Calculated properties

[r2SCAN+rVV10] amorphous-phase Na2Si2O5, reaction Si-O + H2O → Si-OH + H-O of one molecule with one Si-O bond, at one 1.67 Å bond picked for a low product, with the attacked Si bonded to 4 O, and the leaving O to 2 Si and 1 Na at angles of 92° and 150° to the bond, at the transition state (remark: a learned potential made the glass; other bonds change too): atoms-in-molecules (AIM) charge on the Si undergoing attack = 3.21 e, Bader charge on the leaving O atom = -1.60 e, Bader effective charge of the O atom originating from the molecule = -1.47 e, atoms-in-molecules (AIM) net charge of the transferred hydrogen = 0.66 e
[r2SCAN+rVV10] amorphous-phase Al2SiO5, reaction Si-O + H2O → Si-OH + H-O of one molecule with one Si-O bond, at one 1.57 Å bond picked for a low transition state, with the attacked Si bonded to 4 O, and the leaving O to 1 Si and 1 Al at an angle of 147° to the bond, in the product (remark: a learned potential made the glass; other bonds change too; the attacked bond doesn't fully break): atoms-in-molecules (AIM) charge on the Si undergoing attack = 3.24 e, Bader charge on the leaving O atom = -1.53 e, Bader effective charge of the O atom originating from the molecule = -1.48 e, atoms-in-molecules (AIM) net charge of the transferred hydrogen = 0.67 e
[r2SCAN+rVV10] amorphous-phase SiO2, reaction Si-O + HBr → Si-Br + H-O of one molecule with one Si-O bond, at one 1.6 Å bond picked as typical, with the attacked Si bonded to 4 O, and the leaving O to 2 Si at an angle of 165° to the bond, at the transition state (remark: a learned potential made the glass; the attacked bond doesn't fully break): atoms-in-molecules (AIM) charge on the Si undergoing attack = 3.17 e, Bader charge on the leaving O atom = -1.52 e, Bader effective charge of the Br atom originating from the molecule = -0.70 e, atoms-in-molecules (AIM) net charge of the transferred hydrogen = 0.68 e
[r2SCAN+rVV10] hydrogenated a-SiCN containing 39 atom % H (Si36N22C28H54 supercell), reaction Si-C + HCl → Si-Cl + H-C of one molecule with one Si-C bond, at one 1.89 Å bond picked for a low transition state and for a low product, with the attacked Si bonded to 1 H, 1 N and 2 C, and the leaving C to 1 H and 3 Si at angles of 90°, 110° and 146° to the bond, at the transition state (remark: the glass is a bond-switching model; the highest of 2 saddles): atoms-in-molecules (AIM) charge on the Si undergoing attack = 2.67 e, Bader charge on the leaving C atom = -1.43 e, Bader effective charge of the Cl atom originating from the molecule = -0.78 e, atoms-in-molecules (AIM) net charge of the transferred hydrogen = 0.11 e
[r2SCAN+rVV10] Si36F8O68 model of FSG (SiOF) containing 7 atom % F, reaction Si-O + HF → Si-F + H-O of one molecule with one Si-O bond, at one 1.62 Å bond picked for a low transition state, with the attacked Si bonded to 1 F and 3 O, and the leaving O to 2 Si at an angle of 122° to the bond, at the transition state (remark: the glass is a bond-switching model; the attacked bond doesn't fully break): atoms-in-molecules (AIM) charge on the Si undergoing attack = 3.28 e, Bader charge on the leaving O atom = -1.56 e, Bader effective charge of the F atom originating from the molecule = -0.79 e, atoms-in-molecules (AIM) net charge of the transferred hydrogen = 0.69 e
[r2SCAN+rVV10] amorphous silicon nitride with excess silicon and 13 at.% incorporated H (SiN:H, simulated as Si52N56H16), reaction Si-N + H2O → Si-OH + H-N of one molecule with one Si-N bond, at one 1.75 Å bond picked as typical, with the attacked Si bonded to 1 H and 3 N, and the leaving N to 3 Si at angles of 108° and 125° to the bond, at the transition state (remark: the glass is a bond-switching model; the attacked bond doesn't fully break): atoms-in-molecules (AIM) charge on the Si undergoing attack = 3.04 e, Bader charge on the leaving N atom = -2.18 e, Bader effective charge of the O atom originating from the molecule = -1.35 e, atoms-in-molecules (AIM) net charge of the transferred hydrogen = 0.54 e
[r2SCAN+rVV10] organosilicate glass (SiCOH) with CH3/Si = 1 (Si22C22O33H66 model), reaction Si-O + HCl → Si-Cl + H-O of one molecule with one Si-O bond, at one 1.65 Å bond picked for a low product, with the attacked Si bonded to 3 O and 1 C, and the leaving O to 2 Si at an angle of 128° to the bond, before the molecule comes (remark: the glass is a bond-switching model): atoms-in-molecules (AIM) charge on the Si undergoing attack = 3.14 e, Bader charge on the leaving O atom = -1.64 e
[r2SCAN+rVV10] hydrogenated a-SiCN containing 21 atom % H (Si46N32C26H28 supercell), reaction Si-H + HF → Si-F + H2 of one molecule with one Si-H bond, at one 1.49 Å bond picked as typical, with the attacked Si bonded to H at 1.49, N at 1.87, C at 1.88 and C at 1.98 Å, and the leaving H to 1 Si, before the molecule comes (remark: the glass is a bond-switching model): atoms-in-molecules (AIM) charge on the Si undergoing attack = 2.74 e, Bader charge on the leaving H atom = -0.67 e